According to HSE06, CsCl-type NiAl has a DOS within ~0.4 eV of E<sub>F</sub> of 0.286 states/eV per atom.
According to HSE12s, the (11-20) surface plane of hexagonal NbAuAl in No. 187 (6.6 Å thick layer) has a DOS within ~0.2 eV of E<sub>F</sub> of 0.606 states/eV per atom.
At the r2SCAN level, the (001) surface of tolovkite (IrSbS) in P213 (15.1 Å film) shows a surface formation energy of 1.3 J m-2.
At the PET-OMat-S (machine-learned potential) level, Co2PtNi6 in C2/m shows a volume of 11 A^3/atom.